Formula & Symmetry & System & Theory & Remark & Result & experiment \\
\hline
BaGaSbF(100) surface & P4/nmm & 9.6 Å film & r2SCAN & - & electron affinity 3.07 eV & - \\
Pt-Ag-Cu-Al compound Pt$_3$AgCu$_2$Al$_2$ & Pmmm & - & PBEsol & - & DOS near E$_F$ (about ±0.4 eV) 0.249 states/eV per atom & - \\
L12 YPd3 & Pm-3m & (111) surface, 9.4 Å film & r2SCAN+SOC & - & theoretical VBM–CBM gap 0.00 eV & bulk YPd3 (Pm-3m): band gap = 0 eV (a metal, no gap) \\
AgZn$_2$GaSe$_4$ (silver zinc gallium selenide) & Pm & In substituting for Ga, 1 in 4 & PBEsol & - & theoretical E$_{gap}$ (HOMO-LUMO) 0.000 eV & - \\
Cs-Rb-Au-Bi compound Cs$_3$Rb$_2$AuBi$_2$ & R$\bar{3}$m & - & r2SCAN & - & incompressibility 14 GPa & - \\
Cu$_3$VS$_2$Te$_2$ & Cmm2 & - & HSE06 & - & theoretical widest gap in the density of states around E$_F$ 1.293 eV; theoretical E$_{gap}$ (HOMO-LUMO) 1.293 eV & - \\
Ni-Fe compound NiFe & - & slab model of the (110) surface, about 9 Å thick ({100} on the underlying cubic axes), with Cu for the outermost Fe & PBEsol & - & total magnetic moment per atom 1.08 μB per atom & - \\
Ba2Sr2Se3Te & I4/mmm & - & PET-OMAD-S (machine-learned potential) & - & E$_{form}$ -1.92 eV/atom & - \\
MgZn4 & C2/m & neutral Zn-on-Mg antisite, 30-atom cell, Zn-rich & N12 & doubtful: it includes the strain energy of another functional's geometry & defect formation energy 0.20 eV & - \\
VW & Cmmm & (100) surface, 13.8 Å film & r2SCAN+D3(BJ)-ATM & - & work function φ 3.66 eV & - \\
SrGe$_2$I$_6$ & C2/m & two-dimensional crystal, 2 layers & HSE12 & - & ionization potential 6.72 eV & - \\
Sc2SiBr2 & C2/m & - & r2SCAN+D3(BJ) & - & average volume per atom 24.3 A^3/atom & - \\
Ca$_2$LaAlN (calcium lanthanum aluminum nitride) & P2/m & Fe substituting for Al, 1 in 6 & HSE06 & doubtful: the cell isn't fully relaxed & substitution energy 1.59 eV & - \\
Nb$_6$TeS & Pm$\bar{3}$ & - & PET-OMAD-S (machine-learned potential) & - & E$_{form}$ -0.20 eV/atom & - \\
La$_4$IrSe$_2$S & P2/m & - & r2SCAN & - & DOS near E$_F$ (about ±0.4 eV) 0.658 states/eV per atom & - \\
SnSi3 & P-4m2 & neutral Si vacancy (site 3 of 5), 24-atom cell & r2SCAN & - & theoretical E$_{gap}$ (HOMO-LUMO) 0.000 eV & - \\
Hf-Ni-Sn compound Hf$_4$NiSn & P4/mcc & Ge substituting for Sn, 1 in 4 & HSE06 & - & substitution energy -1.03 eV & - \\
Ta-Ni-Al compound TaNi$_2$Al$_5$ & I4/mmm & (100) facet, 9.8 Å film & r2SCAN & - & DOS near E$_F$ (about ±0.2 eV) 0.325 states/eV per atom & - \\
Pd-Au-In compound Pd$_2$Au$_4$In$_3$ & C2/c & (001) facet, 5.1 Å film & HSE06 & doubtful: it includes the strain energy of another functional's geometry & surface energy σ 0.72 J m⁻² & - \\
Co7Cu & Imm2 & (100) surface, 4.9 Å film & PBEsol & - & work function φ 4.60 eV & - \\
Au-Ag compound Au$_3$Ag & I4/mmm & - & mBEEF & - & DOS near E$_F$ (about ±0.4 eV) 0.265 states/eV per atom & - \\
kotulskite (palladium monotelluride) & - & (10$\bar{1}$0) facet, 10.8 Å film & HSE03 & - & DOS near E$_F$ (about ±0.2 eV) 0.392 states/eV per atom & - \\
Rb$_2$KRhCl$_6$ (rubidium potassium rhodium chloride) & P$\bar{3}$m1 & Te substituting for Cl, 1 in 18 & PBEsol & - & substitution energy 2.69 eV & - \\
Ba$_2$LuBiO$_6$ (barium lutetium bismuth oxide) & C2/m & neutral O vacancy (4-fold site), 30-atom cell, from the pure elements & r2SCAN & - & defect formation energy 2.83 eV & - \\
Nb4VMn5 & P4/mmm & (110) surface, 4.2 Å film & WC & doubtful & total magnetic moment per atom 0.57 μB per atom & - \\
CdHgS$_2$ (cadmium mercury sulfide) & - & slab model of the (100) surface, about 10 Å thick ({110} on the underlying cubic axes), with Te for the outermost S & sX-LDA & - & electron affinity 4.37 eV & - \\
Ta5VRhNi & Pmm2 & - & PET-OMat-S (machine-learned potential) & - & average volume per atom 16.3 A^3/atom & - \\
Li$_2$BrI(010) surface & Cm & 6.5 Å film & HISS & - & electron affinity 1.67 eV & - \\
V-W compound V$_3$W$_5$ & Im$\bar{3}$m & Ti substituting for W (next to 6 V and 2 W), 1 in 20 & HSE06 & - & DOS near E$_F$ (about ±0.4 eV) 0.621 states/eV per atom & - \\
MnFeCo$_3$PtNi$_2$ & P2/m & - & HSE06 & - & theoretical VBM–CBM gap 0.00 eV & - \\
gadolinium scandate & Pnma & - & r2SCAN & - & maximum site-projected spin moment 6.850 Bohr magnetons & - \\
calcium selenite & P2$_1$/c & P substituting for O (site 2 of 3), 1 in 24 & PBEsol & - & substitution energy 5.54 eV & - \\